First-principles data

amorphous InGaZnO4 of low density (5.24 g/cm³), O atom (bonded to 2 In and 1 Zn; 3.51 Å from the defect) at an O vacancy (charge 0; the missing O was bonded to 1 In, 1 Ga and 1 Zn; nearest metals In at 1.4 Å, Ga at 1.4 Å, Zn at 2.6 Å, Zn at 3.4 Å and Zn at 3.5 Å) by LAK on r2SCAN geometries (remark: such values missed their lab check; a learned potential made the glass) → nuclear quadrupole coupling constant C_Q of ¹⁷O 4.15 MHz